Computed values

We ran r2SCAN+rVV10//rev-vdW-DF2 on the reaction Co(CH2CHCH2)(CO)3(g) + 2 SiHCl3(g) + 1/2 H2(g) → CoSi(s) + SiCl4(g) + 3/2 C2H4(g) + 3 CO(g) + 2 HCl(g) (remark: this method missed its lab check, putting depositions too far uphill) and found that its reaction energy without zero-point or thermal corrections is 3.26 eV, its reaction free energy at 200 °C with each gas at 1 bar is 0.48 eV, its reaction free energy at 300 °C with each gas at 1 bar is -0.07 eV and its reaction free energy at 400 °C with each gas at 1 bar is -0.60 eV. When the reaction Ru(EtCp)(dmpd) → Ru(EtCp)* + dmpd* (Ru(EtCp)(dmpd) = (2,4-dimethylpentadienyl)(ethylcyclopentadienyl)ruthenium) at a full inhibitor layer of aniline (bound by aniline → C6H6N* + ½ H2; 4.5 per nm²), less one molecule per cell, on bare TiN(100) slab (cell footprint 1.78 nm², gas pressure set to 10 Pa) is calculated with transition-state theory on rev-vdW-DF2//r2SCAN+rVV10 (remark: not checked against measurements; a structure isn't fully relaxed; from a constrained structure, not a true saddle; its electronic state is in doubt; the final products' energy is unknown; the inhibitors move aside, over an unknown barrier; with estimated vibrations), the log10 of the net rate per site in s⁻¹ at 150 °C, for this reaction in the absence of competing ones is -46.5, the log10 of the net rate per site in s⁻¹ at 250 °C, for this reaction in the absence of competing ones is -37.9 and the log10 of the net rate per site in s⁻¹ at 350 °C, for this reaction in the absence of competing ones is -32.0. When the ligand transfer F* + BCl3 → Cl* + BFCl2, which hands Cl to a top Mg atom (originally bonded to 5 F) on MgF2(110) (1.58 nm² cell) is calculated with r2SCAN+rVV10 (remark: not checked against measurements), the initial-state adsorption energy E_ads (negative values indicate binding) is -0.84 eV. When SiHBr2* dissociation into SiHBr* and Br* on the Si-terminated C49-TiSi2(021) surface (a < c < b) is calculated with harmonic transition-state theory on RPBE//rev-vdW-DF2 (remark: the surface itself rearranges; no saddle, as the path falls straight to the products), the decadic logarithm of the forward rate coefficient in s⁻¹ at 200 °C is 6.1, the decadic logarithm of the forward rate coefficient in s⁻¹ at 300 °C is 7.1, the decadic logarithm of the forward rate coefficient in s⁻¹ at 400 °C is 7.9 and the log10 of the reverse reaction rate per site in s⁻¹ at unit coverages and 300 °C is 2.5.